First-principles data

With PBE0-D3(BJ), we obtain for the gas-phase reaction BBr3(PH3) → BBr3 + PH3 a r(B-P), leaving ligand, reactant geometry of 1.951 Å, a cumulative Wiberg-Mayer bond order of the leaving ligand to the remaining fragment of 0.90, a relaxed force constant of the dissociating bond of 171 N/m, an atoms-in-molecules (AIM) charge on the leaving ligand in the reactant of 0.18 e and an electronic dissociation energy to unrelaxed fragments of 165 kJ/mol.